{"compound": "WBr5 adsorbed on Si-terminated tetragonal WSi2(112) precovered with 3.2 N(CH3)2 per nm²", "system": "1.24 nm² cell", "method": "rev-vdW-DF2", "remark": "this method missed its lab check on clean surfaces", "adsorption energy E_ads (negative = bound) [eV]": -1.77, "ΔΔE_ads vs. clean surface (positive = weaker binding) [eV]": 1.65}
{"compound": "WCl6 on H-terminated Si(111), all top-layer Si dangling bonds capped by H", "system": "molecularly adsorbed at 0.87 per nm²", "method": "HSE06-D3//r2SCAN+rVV10", "remark": "not checked against measurements; the program warned about an electronic state; the gap nearly closes, so it's sensitive to the cell and method", "adsorption energy (negative if bound) [eV]": -0.60}
{"compound": "MoO2Cl2 adsorbed on hydroxylated MgO(111), with 13.1 bridging OH per nm²", "system": "molecularly adsorbed at 1.09 per nm²", "method": "HSE06-D3//r2SCAN+rVV10", "remark": "not checked against measurements; a bond of the surface opens", "adsorption energy (negative if bound) [eV]": -1.57}
{"compound": "Al(CH3CH(CH2)CH3)3 adsorbed on Al-terminated RuAl(100) precovered with 13.6 O per nm²", "system": "slab cell with a surface area of 1.61 nm²", "method": "optB88-vdW//rev-vdW-DF2", "remark": "the same calculation in rev-vdW-DF2 missed its lab check on clean surfaces; the surface itself rearranges; the layer rearranges into a lower form than its reference; an adsorbed state may be short-lived; the search may have missed a lower arrangement of the layer; may include a further rebuilding of the surface", "adsorption energy E_ads (negative = bound) [eV]": -1.86}
{"compound": "AlH(CH3)2 on Al/Co-terminated CoAl(110) with 3.3 preadsorbed CH2CHCH2 per nm²", "system": "slab cell with a surface area of 0.91 nm²", "method": "rev-vdW-DF2", "remark": "this method missed its lab check on clean surfaces", "adsorption energy E_ads (negative = bound) [eV]": -2.39}
{"compound": "TiCl4 adsorbate on the aluminum-terminated (110) face of Al3Ti already covered by 17.1 additional aluminum atoms per square nanometer", "system": "slab cell with a surface area of 1.4 nm²", "method": "rev-vdW-DF2", "remark": "this method missed its lab check on clean surfaces; includes a transfer of charge that depends on the cell, and is probably overstated", "adsorption energy E_ads (negative = bound) [eV]": -0.56}
{"compound": "atomic Cl coadsorbed with a pre-existing CH3 adlayer (7.8 nm⁻²) on Si-terminated NbSi2(10-12)", "system": "slab cell with a surface area of 1.53 nm²", "method": "RPBE//rev-vdW-DF2", "remark": "the same calculation in rev-vdW-DF2 missed its lab check on clean surfaces; the surface itself rearranges; may include a further rebuilding of the surface", "adsorption energy E_ads (negative = bound) [eV]": -2.80, "ΔΔE_ads vs. clean surface (positive = weaker binding) [eV]": 0.42}
{"compound": "SiMe3Cl adsorbed on β-Si3N4(0001) with 6.0 Si-H and 6.0 NH per nm²", "system": "molecularly adsorbed at 0.67 per nm²", "method": "ωB97M-V//r2SCAN+rVV10", "remark": "not checked against measurements", "adsorption energy (negative if bound) [eV]": -0.56}
{"compound": "CH3 on acac-precovered Rh(211) (1.7 acac/nm²)", "system": "1.78 nm² cell, acac: acetylacetonate", "method": "optB88-vdW//rev-vdW-DF2", "remark": "the same calculation in rev-vdW-DF2 missed its lab check on clean surfaces", "adsorption energy E_ads (negative = bound) [eV]": -2.35}
{"compound": "RuCp2 adsorbed on bare monoclinic ZrO2(001)", "system": "molecularly adsorbed at 0.93 per nm²", "method": "rev-vdW-DF2//r2SCAN+rVV10", "remark": "not checked against measurements; the surface is metastable, as it has a lower form; a bond of the surface opens", "adsorption energy (negative if bound) [eV]": -0.94}
{"compound": "W(CO)6 adsorbed on amorphous HfO2 with 6.7 F per nm²", "system": "molecularly adsorbed at 0.84 per nm²", "method": "RPBE-D3//r2SCAN+rVV10", "remark": "not checked against measurements; one small patch, and a learned potential made the glass; the surface is metastable, as it has a lower form", "adsorption energy (negative if bound) [eV]": -0.67}
{"compound": "Si3H8 at the Si-terminated (111) surface of CoSi2 precovered by 3.4 acac per nm²", "system": "1.49 nm² cell, acac: acetylacetonate", "method": "optB88-vdW//rev-vdW-DF2", "remark": "the same calculation in rev-vdW-DF2 missed its lab check on clean surfaces; the layer has a lower arrangement that the search missed", "adsorption energy E_ads (negative = bound) [eV]": -0.51}
{"compound": "HI on the (111) surface of iridium precovered with 2.9 PF3 species per nm²", "system": "slab cell with a surface area of 1.03 nm²", "method": "r2SCAN+rVV10//rev-vdW-DF2", "remark": "the same calculation in rev-vdW-DF2 missed its lab check on clean surfaces", "adsorption energy E_ads (negative = bound) [eV]": -0.88}
{"compound": "SiH4 adsorbed on the Si-terminated HfSi(210) surface (b < c < a)", "method": "RPBE//rev-vdW-DF2", "remark": "the same calculation in rev-vdW-DF2 missed its lab check", "adsorption energy E_ads (negative = bound) [eV]": -0.58}
{"compound": "SiF4 adsorbed on the hydroxylated bixbyite In2O3 (111) surface (3.4 bridging OH nm⁻²)", "system": "molecularly adsorbed at 0.56 per nm²", "method": "r2SCAN+rVV10", "remark": "not checked against measurements", "adsorption energy (negative if bound) [eV]": -1.69}
{"compound": "HfCp(NMe2)3 adsorbed on hydroxylated wurtzite ZnO(0001), with 5.6 bridging OH per nm²", "system": "molecularly adsorbed at 0.92 per nm²", "method": "r2SCAN+rVV10", "remark": "not checked against measurements; partly dissociated, with a bond stretched by over 18%; the slab has an unscreened polarization field; a bond of the surface opens", "adsorption energy (negative if bound) [eV]": -2.43}
{"compound": "SiHCl3 adsorbed on Ni/Si-terminated NiSi(111) precovered with 1.3 iPr-amd per nm²", "system": "1.54 nm² cell, iPr-amd: N,N'-diisopropylacetamidinate", "method": "r2SCAN+rVV10//rev-vdW-DF2", "remark": "the same calculation in rev-vdW-DF2 missed its lab check on clean surfaces", "adsorption energy E_ads (negative = bound) [eV]": -0.51}
{"compound": "atomic N adsorbed on hydroxylated α-Al2O3(1-102), with 4.1 terminal OH and 4.1 bridging OH per nm²", "system": "surface coverage 0.82 /nm²", "method": "r2SCAN+rVV10", "remark": "not checked against measurements; at best metastable, as a reacted form is lower in r2SCAN+rVV10; a bond of the surface opens", "adsorption energy (negative if bound) [eV]": -1.14, "energy of adsorption from half an isolated N2 molecule [eV]": 3.66}
{"compound": "hexafluorobutadiene adsorbed on fluorinated anatase TiO2(101), with 5.2 terminal F and 5.2 bridging F per nm²", "system": "molecularly adsorbed at 0.86 per nm²", "method": "RPBE-D3//r2SCAN+rVV10", "remark": "not checked against measurements; the gap nearly closes, so it's sensitive to the cell and method", "adsorption energy (negative if bound) [eV]": -0.29}
{"compound": "HCl adsorbed on Cl-precovered (8.9 nm⁻²) Si-terminated Mo3Si(110)", "system": "slab cell with a surface area of 1.35 nm²", "method": "optB88-vdW//rev-vdW-DF2", "remark": "the same calculation in rev-vdW-DF2 missed its lab check on clean surfaces", "adsorption energy E_ads (negative = bound) [eV]": -0.21, "ΔΔE_ads vs. clean surface (positive = weaker binding) [eV]": 0.09}
{"compound": "Al(CH3)2Cl on NiAl(110) (Al/Ni termination) precovered by 1,4-diisopropyl-1,4-diazabutadiene at 1.2 per nm²", "system": "1.64 nm² cell, iPr-dad: 1,4-diisopropyl-1,4-diazabutadiene", "method": "rev-vdW-DF2", "remark": "this method missed its lab check on clean surfaces", "adsorption energy E_ads (negative = bound) [eV]": -1.38}
{"compound": "Si2Cl6 adsorbed on Co/Si-terminated CoSi(100) precovered with 1.3 iPr-amd per nm²", "system": "1.56 nm² cell, iPr-amd: N,N'-diisopropylacetamidinate", "method": "r2SCAN+rVV10//rev-vdW-DF2", "remark": "the same calculation in rev-vdW-DF2 missed its lab check on clean surfaces; the slab's lower magnetic state isn't used", "adsorption energy E_ads (negative = bound) [eV]": -1.52}
{"compound": "HfF4 adsorbed on Hf/N-terminated HfN(100)", "method": "optB88-vdW//rev-vdW-DF2", "remark": "the same calculation in rev-vdW-DF2 missed its lab check", "adsorption energy E_ads (negative = bound) [eV]": -3.47, "formation energy referenced to solid Hf and gas-phase HF and H2 [eV]": -10.19}
{"compound": "N2 on Ru(0001) precovered with C7H11 (2,4-dimethylpentadienyl) at 1.3 per nm²", "system": "1.59 nm² cell, dmpd: 2,4-dimethylpentadienyl", "method": "RPBE//rev-vdW-DF2", "remark": "the same calculation in rev-vdW-DF2 missed its lab check on clean surfaces", "adsorption energy E_ads (negative = bound) [eV]": -0.29}
{"compound": "CO on H-terminated Ge(110), all top-layer Ge dangling bonds capped by H", "system": "molecularly adsorbed at 0.74 per nm²", "method": "r2SCAN+rVV10", "remark": "not checked against measurements", "adsorption energy (negative if bound) [eV]": -0.10}
{"compound": "SiCl3CH3 adsorbed on the Si/Ti termination of Ti5Si3(0001)", "method": "optB88-vdW//rev-vdW-DF2", "remark": "the same calculation in rev-vdW-DF2 missed its lab check; the program warned about an electronic state", "adsorption energy E_ads (negative = bound) [eV]": -1.09, "ΔE_form (ref. CH4(g), SiH4(g), HCl(g), H2(g)) [eV]": -3.55}
{"compound": "AlClI2 on the (101) face of Al/Cu-terminated θ-CuAl2", "method": "r2SCAN+rVV10//rev-vdW-DF2", "remark": "the same calculation in rev-vdW-DF2 missed its lab check; some starts fell apart, so it may be short-lived", "adsorption energy E_ads (negative = bound) [eV]": -2.10, "ΔEf [Al(s), HCl(g), HI(g), H2(g) reference] [eV]": -5.03}
{"compound": "Al-terminated Ni2Al3(10-11) with adsorbed AlH2(acac)", "system": "acac: acetylacetonate", "method": "RPBE//rev-vdW-DF2", "remark": "the same calculation in rev-vdW-DF2 missed its lab check; a bond is so stretched that an adsorbate may be little more than its pieces", "adsorption energy E_ads (negative = bound) [eV]": -1.51, "ΔEf [Al(s), CH4(g), H2O(g), H2(g) reference] [eV]": 3.67}
{"compound": "H2 on Al/Ir-terminated IrAl(110) with 8.8 preadsorbed CH3 per nm²", "system": "slab cell with a surface area of 1.02 nm²", "method": "RPBE//rev-vdW-DF2", "remark": "the same calculation in rev-vdW-DF2 missed its lab check on clean surfaces", "adsorption energy E_ads (negative = bound) [eV]": 0.01}
{"compound": "RuCp2 adsorbed on bare tetragonal SrTiO3(001), SrO-ended", "system": "molecularly adsorbed at 0.83 per nm²", "method": "r2SCAN+rVV10", "remark": "not checked against measurements; the real surface's reconstruction is left out", "adsorption energy (negative if bound) [eV]": -1.00}
{"compound": "acetic acid adsorbed on GaAs(100)-(2×2), ending in As-S pairs", "system": "coverage 0.78 per nm², intact", "method": "RPBE-D3//r2SCAN+rVV10", "remark": "not checked against measurements", "adsorption energy (negative if bound) [eV]": -0.62}
{"compound": "HI adsorbed on Mo(321) already carrying 5.4 I adatoms per square nanometre", "system": "slab cell with a surface area of 1.11 nm²", "method": "rev-vdW-DF2", "remark": "this method missed its lab check on clean surfaces", "adsorption energy E_ads (negative = bound) [eV]": -0.26}